Relaxed structures from a DFT study of Al on Y's site next to F on O's site in Y2O3 (Ia-3)

They can include metastable forms and reference structures, such as a clean host or a free molecule. Learned potentials proposed many of the starting structures, and made any amorphous part.

A periodic cell (AlFO95Y63, charge -1), relaxed in DD-r2SCAN (26.7% exact exchange):
160
Lattice="0 -10.5661 -10.5661 10.5661 0 10.5661 -10.5661 -10.5661 0" pbc="T T T"
O -1.604 -11.833 -9.407
O -4.135 -14.251 -9.294
O -6.579 -16.965 -8.937
Y -8.005 -18.473 -7.999
Y -4.952 -15.849 -7.915
Y -2.642 -13.208 -7.924
Y -0.345 -10.564 -7.921
O -6.555 -14.693 -6.863
O -4.015 -11.724 -6.899
O 1.27 -9.405 -6.872
O -1.156 -12.165 -6.557
O -4.173 -17.454 -6.511
F -6.595 -19.296 -6.426
O -8.991 -17.092 -6.43
O -3.681 -14.586 -6.438
O -1.596 -9.294 -6.437
Y -5.288 -13.206 -5.631
Y -0.009 -7.91 -5.608
Y -2.636 -16.196 -5.29
Y -7.939 -15.488 -5.262
Y -2.642 -10.907 -5.288
Y 2.603 -10.26 -5.255
Y 0.015 -13.197 -4.946
Y -5.258 -18.426 -4.844
O -1.566 -14.603 -4.174
O -3.683 -19.85 -4.122
O -6.893 -17.087 -4.087
O -4.127 -12.17 -4.063
O 1.55 -11.801 -4.071
O -3.679 -9.293 -4.121
O -1.164 -17.464 -4.025
O -6.443 -14.225 -3.996
O 1.136 -8.953 -3.99
O -1.173 -6.873 -4.004
O -9.306 -14.669 -3.662
O 1.283 -14.683 -3.684
O -1.27 -11.724 -3.706
O 4.017 -9.395 -3.702
O -4.018 -16.989 -3.647
Y -0.324 -15.859 -2.662
Y -2.628 -13.234 -2.697
Y 2.651 -13.192 -2.659
Y -4.925 -10.571 -2.654
Y -2.626 -18.502 -2.634
Y -5.639 -15.796 -2.586
Y -7.906 -13.186 -2.591
Y 0.311 -10.561 -2.611
Y 5.627 -10.566 -2.649
Y -2.655 -7.933 -2.607
Y 2.619 -7.914 -2.619
Y -0.351 -5.276 -2.632
O -1.279 -19.987 -1.599
O 1.273 -17.011 -1.604
O -3.996 -14.667 -1.602
O 4.025 -11.713 -1.608
O -1.285 -9.402 -1.595
O 1.254 -6.435 -1.583
O -6.515 -11.695 -1.534
O -1.133 -14.271 -1.305
O -9.406 -12.159 -1.254
O 1.181 -12.166 -1.265
O -3.588 -11.827 -1.337
O 6.433 -8.967 -1.271
O 4.121 -6.876 -1.254
O -1.166 -3.674 -1.258
O -1.586 -17.136 -1.177
O 3.671 -14.568 -1.153
O 6.883 -11.83 -1.161
O -4.153 -8.985 -1.224
O -6.879 -14.552 -1.111
O 1.589 -9.293 -1.13
O -1.613 -6.544 -1.143
Y 0.004 -18.502 -0.354
Y 5.283 -13.208 -0.346
Y -5.131 -13.082 -0.266
Y -0.043 -7.938 -0.319
Y 2.64 -16.185 -0.004
Y -2.635 -15.538 -0.021
Y 2.647 -10.91 0.004
Y 7.921 -10.226 0.005
Y 2.642 -5.605 0.021
Y -2.651 -4.945 0.014
Y -7.899 -10.858 0.057
Y -2.721 -10.334 0.052
Y 0.036 -13.229 0.314
Y 5.28 -7.929 0.346
Y -5.348 -7.95 0.377
Y 0.015 -2.638 0.353
O -7.102 -9.089 0.991
O -1.442 -11.834 1.101
O 6.902 -6.597 1.143
O 1.619 -14.585 1.175
O -4.143 -14.392 1.233
O 3.683 -9.303 1.161
O -3.699 -6.567 1.183
O 1.604 -4 1.181
O 1.105 -17.414 1.267
O 4.143 -12.17 1.267
O -1.238 -8.976 1.287
O 9.417 -8.968 1.267
O 1.142 -6.889 1.279
O -6.361 -11.974 1.453
O -1.275 -14.692 1.556
O 1.312 -11.719 1.616
O 6.552 -9.421 1.606
O 4.011 -6.458 1.607
O -1.273 -4.127 1.606
O 1.263 -1.145 1.609
O -4.208 -9.436 1.757
Al -4.8 -11.143 2.013
Y -2.702 -13.162 2.501
Y 2.649 -13.206 2.644
Y -0.34 -10.58 2.628
Y 4.937 -10.564 2.644
Y 2.635 -7.924 2.641
Y 7.928 -7.925 2.644
Y 0.342 -5.274 2.647
Y 5.625 -5.297 2.646
Y 0.316 -15.816 2.654
Y -2.703 -7.959 2.67
Y 2.664 -2.56 2.703
O -4.172 -11.639 3.641
O 1.263 -9.412 3.677
O -1.296 -6.454 3.673
O 9.285 -6.429 3.688
O 4.012 -4.135 3.661
O 1.149 -14.22 4.024
O -1.221 -12.158 3.99
O 4.125 -8.96 4.017
O 6.445 -6.894 4.023
O 1.148 -3.684 4.019
O 3.683 -11.828 4.129
O -1.615 -9.309 4.132
O 1.592 -6.551 4.13
O 6.876 -3.984 4.097
O 3.484 -1.413 4.382
Y -0.009 -7.934 4.927
Y 5.236 -2.612 4.928
Y -2.686 -10.912 5.248
Y 2.637 -10.218 5.284
Y 7.908 -5.6 5.278
Y 2.648 -4.932 5.272
Y -0.021 -13.188 5.62
Y 5.283 -7.921 5.632
O 1.6 -11.828 6.445
O 3.675 -6.556 6.437
O 8.962 -4.005 6.445
O 1.154 -8.959 6.542
O 6.433 -1.595 6.54
O 4.136 -3.698 6.557
O -1.289 -11.708 6.865
O 4.013 -9.414 6.879
O 6.544 -6.435 6.887
Y 0.344 -10.572 7.923
Y 2.648 -7.936 7.934
Y 4.937 -5.284 7.925
Y 7.921 -2.636 7.921
O 6.549 -4.124 8.97
O 4.126 -6.865 9.3
O 1.567 -9.313 9.373

A periodic cell (AlFO95Y63, charge +1), relaxed in r2SCAN:
160
Lattice="0 -10.6089 -10.6089 10.6089 0 10.6089 -10.6089 -10.6089 0" pbc="T T T"
O -1.59 -11.879 -9.447
O -4.135 -14.309 -9.339
O -6.557 -17.098 -8.979
Y -4.955 -15.89 -7.953
Y -2.645 -13.254 -7.956
Y -0.336 -10.607 -7.957
Y -7.947 -18.54 -7.899
O -6.269 -19.944 -6.878
O -6.58 -14.752 -6.917
O -4.031 -11.768 -6.912
O 1.313 -9.441 -6.926
O -4.171 -17.515 -6.587
O -1.153 -12.213 -6.581
O -8.965 -17.203 -6.465
O -3.695 -14.635 -6.463
O -1.591 -9.339 -6.461
Y -5.305 -13.254 -5.65
Y 0.005 -7.968 -5.639
Y -2.654 -16.255 -5.3
Y -7.948 -15.56 -5.298
Y -2.651 -10.954 -5.304
Y 2.68 -10.338 -5.346
Y -5.279 -18.609 -5.005
Y 0.004 -13.259 -4.959
O -6.895 -17.218 -4.194
O -3.692 -19.938 -4.148
O -1.613 -14.643 -4.143
O 1.586 -11.877 -4.125
O -3.698 -9.337 -4.134
O -1.164 -17.518 -4.028
O -6.462 -14.312 -4.023
O -4.157 -12.213 -4.027
O 1.164 -9.012 -4.039
O -1.154 -6.914 -4.031
O 4.042 -9.46 -3.779
O -4.047 -17.099 -3.714
O 1.273 -14.758 -3.698
O -9.328 -14.747 -3.691
O -1.285 -11.77 -3.697
Y -2.654 -13.261 -2.657
Y 2.649 -13.263 -2.654
Y -4.96 -10.604 -2.655
Y 0.341 -10.611 -2.652
Y 5.645 -10.612 -2.659
Y -2.641 -7.957 -2.655
Y 2.653 -7.97 -2.676
Y -0.337 -5.305 -2.651
Y -2.652 -18.566 -2.646
Y -5.642 -15.918 -2.65
Y -0.343 -15.912 -2.647
Y -7.949 -13.266 -2.648
O -1.269 -20.054 -1.602
O 1.277 -17.076 -1.588
O -4.051 -14.727 -1.589
O -6.577 -11.763 -1.554
O 4.028 -11.761 -1.615
O -1.292 -9.465 -1.586
O 1.279 -6.475 -1.616
O -1.17 -14.308 -1.271
O -9.425 -12.211 -1.258
O 1.157 -12.225 -1.267
O -4.144 -8.992 -1.252
O 6.459 -9.006 -1.28
O 4.146 -6.911 -1.289
O -1.146 -3.689 -1.27
O -1.61 -17.186 -1.151
O -3.7 -11.881 -1.162
O 6.913 -11.881 -1.167
O 1.608 -9.335 -1.164
O -1.603 -6.578 -1.16
O -6.896 -14.607 -1.121
O 3.698 -14.642 -1.149
Y 0.001 -18.569 -0.335
Y 5.305 -13.26 -0.346
Y -5.281 -13.212 -0.303
Y -0.008 -7.963 -0.339
Y 2.657 -16.263 0.01
Y -2.663 -15.569 0
Y -7.977 -10.968 -0.013
Y 2.646 -10.957 0
Y -2.689 -10.275 0.013
Y 7.956 -10.266 0.001
Y 2.656 -5.649 0.001
Y -2.633 -4.951 -0.003
Y -0.01 -13.26 0.345
Y 5.3 -7.961 0.342
Y -5.251 -7.902 0.334
Y 0.016 -2.659 0.358
F -7.109 -9.105 0.913
O 1.594 -14.651 1.161
O -1.629 -11.879 1.156
O 3.691 -9.339 1.161
O -3.678 -6.602 1.153
O 6.914 -6.581 1.16
O 1.642 -4.014 1.171
O 1.193 -17.554 1.306
O -4.183 -14.296 1.283
O 4.139 -12.223 1.274
O -1.234 -9.004 1.284
O 9.454 -9.001 1.28
O 1.151 -6.914 1.274
O -6.262 -11.774 1.485
O -1.301 -14.743 1.622
O 1.258 -11.769 1.615
O 6.579 -9.451 1.609
O 4.03 -6.475 1.604
O -1.262 -4.14 1.611
O 1.309 -1.152 1.604
O -4.248 -9.549 1.677
Y -2.692 -13.245 2.633
Y 0.335 -15.911 2.653
Y 2.645 -13.258 2.651
Al -5.378 -10.627 2.684
Y -0.364 -10.61 2.654
Y 4.955 -10.608 2.652
Y -2.683 -7.974 2.691
Y 2.649 -7.958 2.653
Y 7.958 -7.959 2.655
Y 0.356 -5.295 2.654
Y 5.647 -5.318 2.658
Y 2.694 -2.602 2.705
O -4.179 -11.642 3.614
O 1.258 -9.452 3.697
O -1.297 -6.478 3.684
O 9.346 -6.468 3.702
O 4.037 -4.168 3.678
O 1.149 -14.313 4.032
O -1.218 -12.215 4.026
O 4.14 -9 4.035
O 6.471 -6.912 4.037
O 1.177 -3.675 4.021
O 3.689 -11.885 4.146
O 1.598 -6.575 4.149
O 6.922 -4.003 4.139
O -1.627 -9.337 4.151
O 3.593 -1.439 4.314
Y -0.005 -7.955 4.961
Y 5.276 -2.656 4.973
Y -2.682 -10.948 5.299
Y 2.648 -10.263 5.304
Y 7.961 -5.641 5.303
Y 2.655 -4.957 5.302
Y -0.01 -13.256 5.645
Y 5.305 -7.955 5.652
O 1.607 -11.885 6.471
O 3.694 -6.585 6.471
O 9.008 -4.027 6.467
O 1.156 -8.996 6.587
O 4.151 -3.714 6.59
O 6.47 -1.603 6.562
O -1.281 -11.754 6.901
O 4.027 -9.457 6.924
O 6.585 -6.465 6.915
Y 0.341 -10.608 7.953
Y 2.652 -7.954 7.958
Y 4.966 -5.304 7.959
Y 7.96 -2.649 7.955
O 6.588 -4.145 9.003
O 4.156 -6.915 9.349
O 1.615 -9.351 9.464

A periodic cell (AlFO95Y63, net moment 1 μB), relaxed in r2SCAN:
160
Lattice="0 -10.6089 -10.6089 10.6089 0 10.6089 -10.6089 -10.6089 0" pbc="T T T"
O -1.589 -11.878 -9.447
O -4.148 -14.322 -9.329
O -6.546 -17.077 -9.065
Y -2.657 -13.266 -7.958
Y -0.321 -10.596 -7.954
Y -4.997 -15.951 -7.897
Y -7.854 -18.476 -7.812
O -6.248 -20.027 -6.897
O -6.572 -14.682 -6.943
O -4.029 -11.768 -6.916
O 1.325 -9.425 -6.908
O -4.066 -17.538 -6.577
O -1.15 -12.213 -6.584
O -3.697 -14.641 -6.453
O -1.598 -9.345 -6.469
O -9.082 -17.174 -6.447
Y -5.308 -13.251 -5.655
Y -0.002 -7.968 -5.637
Y 2.685 -10.337 -5.352
Y -2.642 -16.261 -5.305
Y -7.895 -15.621 -5.348
Y -2.649 -10.956 -5.309
Y -5.357 -18.529 -5.059
Y 0.007 -13.255 -4.959
O -3.697 -19.931 -4.163
O -6.931 -17.183 -4.058
O -1.602 -14.638 -4.142
O 1.58 -11.872 -4.12
O -3.695 -9.336 -4.14
O -1.159 -17.519 -4.03
O -6.45 -14.309 -4.028
O -4.152 -12.208 -4.028
O 1.156 -9.01 -4.025
O -1.163 -6.91 -4.027
O 4.035 -9.438 -3.79
O -4.056 -17.076 -3.722
O -9.32 -14.757 -3.697
O 1.278 -14.756 -3.699
O -1.285 -11.768 -3.697
Y -2.668 -18.567 -2.667
Y -7.95 -13.279 -2.661
Y -2.655 -13.264 -2.661
Y 2.655 -13.256 -2.659
Y -4.959 -10.606 -2.658
Y 0.341 -10.609 -2.652
Y 5.643 -10.591 -2.681
Y -2.641 -7.954 -2.656
Y 2.649 -7.97 -2.655
Y -0.33 -5.303 -2.654
Y -5.651 -15.917 -2.634
Y -0.342 -15.914 -2.649
O -1.269 -20.049 -1.605
O 1.275 -17.081 -1.602
O -4.046 -14.719 -1.58
O -6.577 -11.759 -1.552
O 4.03 -11.752 -1.625
O -1.294 -9.461 -1.591
O 1.271 -6.473 -1.596
O -1.168 -14.307 -1.274
O -9.423 -12.208 -1.256
O 1.161 -12.228 -1.271
O -4.142 -8.997 -1.263
O 6.457 -9.002 -1.283
O 4.143 -6.912 -1.251
O -1.149 -3.688 -1.269
O -1.61 -17.184 -1.154
O 3.7 -14.635 -1.158
O -3.698 -11.88 -1.165
O 6.913 -11.878 -1.173
O -1.61 -6.578 -1.157
O -6.899 -14.603 -1.113
O 1.595 -9.34 -1.146
Y 0.01 -18.559 -0.321
Y 5.308 -13.262 -0.341
Y -5.282 -13.209 -0.302
Y -0.011 -7.961 -0.337
Y 2.651 -16.259 0.007
Y -2.661 -15.569 -0.002
Y -7.973 -10.957 -0.005
Y 2.648 -10.957 -0.003
Y -2.684 -10.277 0.008
Y 7.959 -10.265 -0.005
Y 2.656 -5.65 0.01
Y -2.647 -4.955 0.01
Y -0.008 -13.26 0.342
Y 5.302 -7.963 0.348
Y -5.254 -7.903 0.32
Y 0.015 -2.658 0.358
F -7.088 -9.105 0.938
O 1.592 -14.636 1.154
O -1.631 -11.882 1.155
O 3.691 -9.337 1.163
O -3.674 -6.618 1.157
O 6.913 -6.582 1.159
O 1.64 -4.013 1.173
O 1.198 -17.522 1.307
O -4.184 -14.298 1.284
O 4.141 -12.211 1.267
O -1.216 -9.018 1.277
O 9.454 -9 1.28
O 1.153 -6.915 1.279
O -6.256 -11.796 1.483
O -1.307 -14.739 1.613
O 1.256 -11.758 1.603
O 6.58 -9.456 1.605
O 4.03 -6.476 1.617
O -1.263 -4.142 1.612
O 1.314 -1.154 1.606
O -4.229 -9.565 1.656
Y -2.688 -13.249 2.635
Y 2.641 -13.25 2.649
Y 0.325 -15.916 2.653
Al -5.356 -10.64 2.661
Y -0.359 -10.617 2.654
Y 4.955 -10.608 2.65
Y -2.661 -7.978 2.684
Y 2.651 -7.96 2.655
Y 7.956 -7.962 2.655
Y 0.361 -5.295 2.655
Y 5.65 -5.32 2.658
Y 2.696 -2.604 2.705
O -4.173 -11.663 3.602
O 1.264 -9.455 3.697
O -1.264 -6.483 3.679
O 9.309 -6.465 3.692
O 4.038 -4.175 3.673
O 1.16 -14.304 4.023
O -1.215 -12.221 4.025
O 4.142 -8.996 4.035
O 6.462 -6.916 4.038
O 1.176 -3.68 4.022
O 3.689 -11.864 4.144
O -1.609 -9.345 4.146
O 6.921 -4.008 4.139
O 1.609 -6.578 4.152
O 3.558 -1.483 4.351
Y 0.001 -7.958 4.96
Y 5.276 -2.658 4.971
Y -2.688 -10.938 5.298
Y 2.649 -10.263 5.305
Y 7.958 -5.641 5.303
Y 2.658 -4.955 5.3
Y 0.006 -13.27 5.64
Y 5.304 -7.955 5.653
O 1.609 -11.885 6.472
O 3.692 -6.585 6.464
O 9.009 -4.027 6.465
O 1.156 -9 6.587
O 4.156 -3.718 6.587
O 6.468 -1.601 6.557
O -1.28 -11.754 6.899
O 4.028 -9.458 6.921
O 6.581 -6.465 6.914
Y 0.339 -10.609 7.956
Y 2.651 -7.954 7.955
Y 4.966 -5.303 7.958
Y 7.961 -2.647 7.953
O 6.588 -4.145 9.002
O 4.159 -6.922 9.323
O 1.618 -9.348 9.466

A periodic cell (AlFO95Y63, charge -1), relaxed in r2SCAN:
160
Lattice="0 -10.6089 -10.6089 10.6089 0 10.6089 -10.6089 -10.6089 0" pbc="T T T"
O -1.611 -11.883 -9.447
O -4.154 -14.309 -9.33
O -6.607 -17.032 -8.974
Y -8.037 -18.548 -8.032
Y -2.653 -13.262 -7.956
Y -0.345 -10.606 -7.953
Y -4.973 -15.913 -7.947
O -6.584 -14.755 -6.891
O -4.03 -11.769 -6.926
O 1.278 -9.445 -6.901
O -1.159 -12.214 -6.586
F -6.612 -19.38 -6.461
O -4.192 -17.525 -6.54
O -9.028 -17.163 -6.454
O -3.696 -14.642 -6.461
O -1.602 -9.33 -6.461
Y -5.31 -13.259 -5.652
Y -0.009 -7.942 -5.63
Y -2.647 -16.261 -5.311
Y -7.971 -15.552 -5.284
Y -2.653 -10.95 -5.309
Y 2.616 -10.302 -5.279
Y 0.015 -13.25 -4.967
Y -5.278 -18.5 -4.865
O -1.573 -14.66 -4.193
O -3.697 -19.929 -4.14
O -6.922 -17.159 -4.106
O -4.146 -12.219 -4.076
O 1.558 -11.851 -4.091
O -3.694 -9.329 -4.139
O -1.167 -17.534 -4.04
O -6.467 -14.283 -4.01
O 1.139 -8.989 -4.004
O -1.175 -6.901 -4.019
O -4.033 -17.057 -3.662
O -9.342 -14.731 -3.677
O 1.289 -14.744 -3.699
O -1.278 -11.769 -3.72
O 4.031 -9.436 -3.718
Y -0.325 -15.923 -2.673
Y -2.639 -13.287 -2.708
Y 2.662 -13.246 -2.67
Y -4.946 -10.613 -2.664
Y 5.648 -10.609 -2.659
Y -2.636 -18.577 -2.644
Y -5.663 -15.86 -2.597
Y -7.939 -13.24 -2.602
Y 0.312 -10.603 -2.623
Y -2.665 -7.965 -2.618
Y 2.63 -7.946 -2.63
Y -0.351 -5.297 -2.643
O -1.285 -20.07 -1.605
O 1.28 -17.078 -1.611
O -4.012 -14.728 -1.609
O 4.039 -11.759 -1.614
O -1.292 -9.442 -1.603
O 1.261 -6.459 -1.59
O -6.543 -11.742 -1.541
O -1.137 -14.328 -1.312
O -9.446 -12.209 -1.261
O 1.183 -12.215 -1.273
O -3.604 -11.876 -1.336
O 6.457 -9.003 -1.278
O 4.14 -6.905 -1.261
O -1.168 -3.689 -1.265
O -1.592 -17.207 -1.179
O 3.686 -14.625 -1.156
O 6.911 -11.88 -1.163
O -4.171 -9.021 -1.232
O -6.908 -14.609 -1.114
O 1.596 -9.329 -1.133
O -1.62 -6.572 -1.146
Y 0.004 -18.578 -0.354
Y 5.304 -13.261 -0.346
Y -5.153 -13.138 -0.27
Y -0.042 -7.97 -0.32
Y 2.65 -16.249 -0.004
Y -2.646 -15.602 -0.021
Y 2.658 -10.954 0.004
Y 7.953 -10.268 0.006
Y 2.652 -5.627 0.021
Y -2.662 -4.966 0.014
Y -7.93 -10.903 0.057
Y -2.731 -10.372 0.052
Y 0.035 -13.282 0.314
Y 5.301 -7.961 0.347
Y -5.37 -7.982 0.377
Y 0.015 -2.648 0.354
O -7.128 -9.128 0.996
O -1.451 -11.884 1.105
O 6.93 -6.626 1.146
O 1.626 -14.642 1.178
O -4.162 -14.448 1.24
O 3.697 -9.338 1.165
O -3.713 -6.596 1.185
O 1.61 -4.015 1.184
O 1.108 -17.485 1.274
O 4.161 -12.219 1.275
O -1.24 -9.011 1.293
O 9.457 -9.004 1.275
O 1.144 -6.917 1.286
O -6.387 -12.024 1.457
O -1.282 -14.755 1.561
O 1.318 -11.764 1.623
O 6.58 -9.461 1.613
O 4.025 -6.482 1.613
O -1.28 -4.145 1.612
O 1.27 -1.148 1.616
O -4.222 -9.475 1.762
Al -4.816 -11.193 2.02
Y -2.711 -13.219 2.516
Y -0.342 -10.623 2.64
Y 0.316 -15.88 2.665
Y 2.659 -13.26 2.655
Y 4.958 -10.607 2.655
Y -2.714 -7.989 2.68
Y 2.646 -7.956 2.652
Y 7.959 -7.957 2.655
Y 0.342 -5.295 2.658
Y 5.647 -5.319 2.658
Y 2.676 -2.571 2.713
O -4.187 -11.685 3.66
O 1.269 -9.452 3.692
O -1.303 -6.477 3.687
O 9.321 -6.453 3.703
O 4.025 -4.154 3.676
O 1.151 -14.278 4.038
O -1.223 -12.205 4.006
O 4.143 -8.995 4.032
O 6.469 -6.922 4.038
O 1.151 -3.698 4.034
O 3.698 -11.877 4.148
O 1.598 -6.579 4.149
O 6.903 -4 4.117
O -1.622 -9.344 4.151
O 3.502 -1.418 4.396
Y -0.01 -7.966 4.948
Y 5.257 -2.623 4.951
Y -2.697 -10.955 5.271
Y 2.648 -10.26 5.306
Y 7.94 -5.621 5.299
Y 2.658 -4.953 5.293
Y -0.021 -13.241 5.642
Y 5.304 -7.953 5.654
O 1.606 -11.878 6.469
O 3.69 -6.584 6.461
O 8.998 -4.019 6.469
O 1.157 -8.995 6.571
O 4.154 -3.713 6.586
O 6.457 -1.603 6.57
O -1.296 -11.754 6.894
O 4.027 -9.454 6.908
O 6.572 -6.459 6.915
Y 0.345 -10.615 7.955
Y 2.658 -7.968 7.966
Y 4.958 -5.305 7.957
Y 7.954 -2.647 7.954
O 6.577 -4.143 9.006
O 4.144 -6.893 9.336
O 1.574 -9.349 9.414
